Calculated properties

interstitial H in amorphous InGaZnO4 (cooled at 270 K/ps), 168-atom sample no. 4 / HSE06 (relaxed in HSE06) (remark: a learned potential made the glass; the activation energy is too high, to judge by measurements; the highest saddle's energy is only estimated) / long-range migration barrier from the lowest-energy site, charge state +1: 1.45 eV
silicon dioxide [P3_121], α-quartz structure, uniaxial tension along [10-11], all other stress components relaxed / DFT (r2SCAN) (remark: the indices depend on the axes' setting, which may be turned 180° about c from the usual one) / minimum acoustic wave modulus ρv_min² (30% strain in tension): 26.7 GPa
1 ML H(fcc)/Ru(0001), surface Ru atom (bonded to 2 H and 9 Ru, and to F of the adsorbate; level with the adsorbate-free surface's top heavy atom) beside reacted ClF3 (split into ClF2 (on Ru) and F (on Ru)), surface concentration Γ = 0.99 nm⁻² / r2SCAN+rVV10 (remark: other products may be lower) / Ru-H bond length (min): 1.98 Å / longest Ru–H bond length: 2.04 Å / smallest bonded Ru–Ru distance: 2.60 Å / longest Ru–Ru bond: 2.75 Å / distance from surface Ru to the bonded F atom of the adsorbate: 2.10 Å
polar o-phase of HfO2 (Pca2₁), (011)-oriented film, +2% biaxial strain / DFT (LDA) (remark: not checked against measurements) / computed band gap: 4.31 eV
the Σ51 (551)[1-10] symmetric tilt grain boundary in bcc Mo / DFT (r2SCAN) / shortest molybdenum-molybdenum distance: 2.39 Å
wurtzite GaN with Be on 16.7% of the cation sites and Zr on 16.7% of the cation sites, stress-free, one quasi-random Ga32Be8Zr8N48 cell, single domain / hybrid DFT (HSE06) (remark: the same calculation in r2SCAN+rVV10 missed its lab check) / piezoelectric coefficient d33: 10.3 pm/V / piezoelectric coefficient d31: -3.9 pm/V / piezoelectric coefficient d15: -1.7 pm/V / d33,f of a substrate-clamped film along the c axis: 7.04 pm/V
wurtzite Al0.67Sc0.33N containing 4.17 at.% boron relative to total cations, zero external stress, random alloy modelled by one Al30Sc16B2N48 SQS, no domain walls / DFT (r2SCAN) (remark: the same calculation in r2SCAN+rVV10 missed its lab check) / piezoelectric coefficient d33: 24.2 pm/V / piezoelectric coefficient d31: -8.7 pm/V / piezoelectric coefficient d15: -2.1 pm/V / d33,f of a substrate-clamped film along the c axis: 13.32 pm/V
niobium trialuminide(100) slab [I4/mmm], D022 structure, 15.3 Å slab, relaxed in the 1×1 cell, cut between atomic planes 1.92 Å apart, with Nb and Al outermost on both sides, for the Al atom 1.92 Å below the outermost atom / DFT (r2SCAN) / atomic displacement along the outward surface normal from the bulk-truncated position: -0.01 Å / in-plane shift Δr∥ from the bulk lattice site: 0.00 Å / q_Bader: 0.40 e / minimum Al-Nb distance: 2.662 Å
breaking of the Al-N bond in a cluster model of AlN, Al(OH)2(H2O)-NHAl(OH)2(H2O), on reaction with HCl in the aqueous phase, microsolvated by 3 additional H2O, c(preassociated etchant) = 1 mol/L, entering ligand first adds to the metal center / r2SCAN-D4/SMD//B3LYP-D4 (remark: this method missed its lab check; the metal has fewer neighbors than in many solids, so may react far more easily than its film; the metal may hold too few waters; ωB97M-V's barriers on metals are below measured ones; forms with a further bridge, which can be much lower, were left out) / Gibbs free energy barrier at 25 °C (largest rise from the reactants or any preceding minimum): 55.6 kJ/mol / log10 of the per-bond transition state theory rate in s⁻¹ at 25 °C with 1 M preformed etchant complex: 3.1
S-for-Si substitution at the CSL interface of tetragonal WSi2(110) and TiN(111) (Ti-terminated), solute coverage 1 atom per 0.71 nm², 4:9 coincidence cell, 0.2° rotation, TiN strained 1.2% and 0.4% / RPBE (remark: the same calculation in r2SCAN missed its lab check; an idealized interface, with no sites tried inside the TiN; the conductor would break within itself first) / change in Griffith work of interfacial separation per solute atom (Rice-Wang, negative if embrittling), solute on the TiN fracture surface: -2.93 eV
wurtzite AlN containing 4.17 at.% boron relative to total cations, (0001) film, +2% biaxial strain, Al46B2N48 SQS cell, homogeneous polarization switching via the h-BN-like structure / HSE06 on r2SCAN+rVV10 geometries (remark: not checked against measurements) / polarization reversal barrier: 291.9 meV per formula unit
clean Co(0001), reaction Ru(EtCp)2 → C14H17Ru* + H* (by C-H scission; Ru(EtCp)2 = bis(ethylcyclopentadienyl)ruthenium) at a full inhibitor layer of acetic acid (bound by AcOH → C2H3O2* + ½ H2; 6.8 per nm²), less one molecule per cell,, A = 1.47 nm² per cell / r2SCAN+rVV10 / Bader charge on the reacting C atom in the transition state: -0.17 e / Bader charge on the reacting H atom in the transition state: -0.17 e
reactant-side complex (gas-phase oxidative addition, NiCl2 + H2O → NiH(OH)Cl2), 2S+1 = 3 / ωB97M-V//ωB97X-D3(BJ) (remark: not checked against measurements) / enthalpy minus the summed enthalpies of the isolated reactants, all at 298 K: -82.5 kJ/mol
GaN [P63mc], wurtzite structure, under a constant hydrostatic tension of 2 GPa, in tension along [2-1-10], other stresses relaxed, stress and strain counted from the hydrostatic state / DFT (r2SCAN) (remark: on a k-mesh that may miss the band edges) / computed band-gap energy at 0% tensile elongation: 2.23 eV / computed band-gap energy at 1% tensile elongation: 2.17 eV / computed band-gap energy at 2.5% tensile elongation: 2.09 eV / computed band-gap energy at 5% tensile elongation: 1.94 eV / computed band-gap energy at 7.5% tensile elongation: 1.79 eV / computed band-gap energy at 10% tensile elongation: 1.64 eV
free-standing single layer of 1T-SnSe2 with one Se atom missing / hybrid DFT (HSE06) (remark: such sites, shapes and spins missed their lab check) / net magnetic moment from spin at q = +2: 0.0 μB / net magnetic moment from spin at q = +1: 1 μB / net magnetic moment from spin at q = 0: 0.0 μB / net magnetic moment from spin at q = -2: 0.0 μB
BaRu3Sn6 [Cmcm], geometry optimized at the r²SCAN level, axis convention c < a < b / r2SCAN + SOC + Boltzmann transport with a constant mean free path (remark: the same calculation in r2SCAN missed its lab check; so anisotropic that a polycrystal's value can lie far from the mean) / apparent carrier concentration from the magnitude of the mean Hall coefficient at 295 K: 1.00 ×10²² cm⁻³ / Hall mobility μH at 295 K per nanometer of mean free path: 1.66 cm²/(V s)